First-principles data

When LaMnF7 in P2_1, #4 is calculated with PBE+U, the largest local magnetic moment (spin contribution) is 2.950 μB.
We ran PBEsol on ScBi2FeO6 in R3, #146 (+1.2% biaxial strain in the (0001) plane) and found that its largest local magnetic moment (spin contribution) is 3.938 μB, its strain-induced change in total energy is 3.074 meV/atom and its average of the two in-plane principal stresses (tension taken as positive) is 3.389 GPa.
When NaCrTeS4 in P2/m, #10 (-4.5% uniaxial strain along [010]) is calculated with PBEsol, the largest local magnetic moment (spin contribution) is 2.663 μB.
When Cs4FeGe2O7 in P-1 is calculated with PBE+U, the largest local magnetic moment (spin contribution) is 3.730 μB.